First-principles data

* pristine Cu(100), ordered monolayer of the phosphonic acid C6H6F9O3P (R-PO(OH)2 → RPO3H* + ½ H2, R = 1H,1H,2H,2H-perfluorohexyl): BEEF-vdW on rev-vdW-DF2 geometries (remark: this kind of calculation missed its lab check) packing density with the lowest energy per molecule (out of 2.25, 2.63 and 3.16) 3.16 molecules/nm²
* bare Rh(111), ordered monolayer of the amine C8H19N (R-NH2 → RNH2*, R = octyl): rev-vdW-DF2 (remark: this kind of calculation missed its lab check) packing density with the lowest energy per molecule (out of 4.02, 4.6 and 5.36) 4.02 molecules/nm²
* uncovered (110) surface of TiO2 with the rutile structure, ordered monolayer of the phosphonic acid C12H11O3P (R-PO(OH)2 → RPO3H* + H*, R = biphenyl-4-yl, H* on a surface anion): optB88-vdW on rev-vdW-DF2 geometries (remark: this kind of calculation missed its lab check; sensitive to the slab's thickness; at one density or more, not every molecule is bonded to the surface; at one density or more, protons moved, so the layer isn't quite the equation's product) packing density with the lowest energy per molecule (out of 2.61, 3.49 and 5.23) 2.61 molecules/nm²
* uncovered (110) surface of GeO2 with the rutile structure, ordered monolayer of the phosphonic acid C4H11O3P (R-PO(OH)2 → RPO3H* + H*, R = butyl, H* on a surface anion): optB88-vdW on rev-vdW-DF2 geometries (remark: this kind of calculation missed its lab check; sensitive to the slab's thickness; at one density or more, not every molecule is bonded to the surface; at one density or more, protons moved, so the layer isn't quite the equation's product; at one density or more, a proton has passed between the heads, so the equation gives their average form) packing density with the lowest energy per molecule (out of 2.8, 3.74 and 4.2) 2.80 molecules/nm²
* bare Ir(111), ordered monolayer of the amine C4H11N (R-NH2 → RNH2*, R = butyl): BEEF-vdW on rev-vdW-DF2 geometries (remark: this kind of calculation missed its lab check) packing density with the lowest energy per molecule (out of 3.93, 4.49 and 5.24) 3.93 molecules/nm²